First-principles data

At the r2SCAN+rVV10 level, the reaction [C5H4N]* + MoO2Cl2 → Cl* + [C5H4N]MoO2Cl* at a full inhibitor layer of pyridine (bound by pyridine → C5H4N* + ½ H2; 4.2 per nm²) on clean Pt(111) surface (1.67 nm² supercell) (remark: an unconfirmed saddle) shows a QTAIM charge of the reacting Pt atom at the transition state of 0.10 e, a QTAIM charge of the reacting N atom at the transition state of -1.21 e, a QTAIM charge of the reacting Mo atom at the transition state of 2.23 e and a QTAIM charge of the reacting Cl atom at the transition state of -0.52 e.